Calculated properties

At the r2SCAN+rVV10 level, a bilayer of GaSe-type GaInS2 (S-In-Ga-S from the bottom) on GaSe with its upper layer shifted 5/6 of the cell's long diagonal from AbbA AccA stacking (sites lettered from the bottom, anions in capitals, strained to a common lattice, AbbA BaaB is at 1/3) (remark: not checked against measurements) shows an E_rel vs. AbbA BaaB stacking of 43.99 meV per unit cell, an interlayer distance between facing atomic planes of 3.562 Å and an electrostatic potential difference (vacuum above minus vacuum below) of 337.3 mV.
At the rev-vdW-DF2 level, a bilayer of GaSe-type GaInS2 (S-Ga-In-S from the bottom) on GaSe-type GaInS2 (S-In-Ga-S from the bottom) in AbbA CbbC stacking (stacking order: bottom → top, anions: uppercase) (remark: not checked against measurements) shows an E_rel vs. AbbA BaaB stacking of -4.91 meV per unit cell, an interlayer distance between facing atomic planes of 3.010 Å, an interlayer shear frequency ω_S in the rigid-layer model of 17.0 1/cm and a LB mode frequency (rigid-layer approximation) of 26.6 1/cm.